DFT results

tetragonal Fe2 La1 Rh2 (I4/mmm, No. 139)
functional: PBE
largest atomic moment: 2.87 μB
magnetisation: 0.00 T
size of the spin polarisation at Fermi level: 0.0 %
lead of parallel spins over the best other order: -15 meV per magnetic atom

La2AlMoO6 (P21/c)
functional: r2SCAN
largest atomic moment: 1.38 μB
magnetisation: 0.00 T

orthorhombic Cu1 F2 O2 Si1 (Cmcm, No. 63)
functional: r2SCAN+rVV10
largest atomic moment: 0.71 μB
magnetisation: 0.00 T
lead of parallel spins over the best other order: -15 meV per magnetic atom

orthorhombic Ba1 Co4 Mg1 O7 (Imm2, No. 44)
functional: r2SCAN+U
largest atomic moment: 2.73 μB
magnetisation: 0.14 T
lead of parallel spins over the best other order: -124 meV per magnetic atom

MnTa3O6 (P63/mcm)
functional: PBE
largest atomic moment: 4.17 μB
magnetisation: 0.00 T
size of the spin polarisation at Fermi level: 0.0 %
lead of parallel spins over the best other order: -2 meV per magnetic atom

cubic Cs1 Te1 (Pm3̄m, No. 221)
functional: PBE
largest atomic moment: 0.85 μB
magnetisation: 0.12 T
size of the spin polarisation at Fermi level: 85 %
lead of parallel spins over the best other order: 34 meV per magnetic atom

monoclinic Fe3 Ge1 O6 (C2, No. 5)
functional: r2SCAN+U
largest atomic moment: 3.92 μB
magnetisation: 0.96 T
size of the spin polarisation at Fermi level: 100 %
lead of parallel spins over the best other order: -110 meV per magnetic atom

tetragonal Ge1 Li2 Mn1 (P4/nmm, No. 129)
functional: PBE
largest atomic moment: 3.30 μB
magnetisation: 0.00 T
size of the spin polarisation at Fermi level: 0.0 %
lead of parallel spins over the best other order: -193 meV per magnetic atom